Simulation summary

We ran r2SCAN + SOC on rhombohedral Li8ThO6 (R-3) and found that its valence spin splitting is 0.00 meV, its valence spin splitting coefficient α is 0.00 eV Å, its conduction spin splitting is 0.00 meV and its conduction spin splitting coefficient α is 0.00 eV Å.
We ran r²SCAN on monoclinic Co19Si8B4 (C2) and found that its formation energy is -0.33 eV/atom.